Simulation summary

Sn$_{4}$NiCa [Cmcm, orthorhombic]
functional: r²SCAN
density of states at the Fermi level: 0.42 per eV per atom

Zn$_{2}$ScY$_{6}$ [C2/m, monoclinic]
functional: r²SCAN
Fermi-level DOS projected onto Y 4d orbitals (per eV per Y atom): 0.85
Fermi-level DOS projected onto Sc 3d orbitals (per eV per Sc atom): 1.02
Fermi-level DOS projected onto Zn 3d orbitals (per eV per Zn atom): 0.011

Pd$_{3}$Na$_{4}$KF$_{12}$ [Im$\bar{3}$, cubic]
functional: HSE06
theoretical energy band gap: 0.00 eV

AlRh$_{14}$Ni [P4/mmm, tetragonal]
functional: r²SCAN
Fermi-level DOS projected onto Ni 3d orbitals (per eV per Ni atom): 1.15
Fermi-level DOS projected onto Rh 4d orbitals (per eV per Rh atom): 1.12
Fermi-level DOS projected onto Al 3p orbitals (per eV per Al atom): 0.11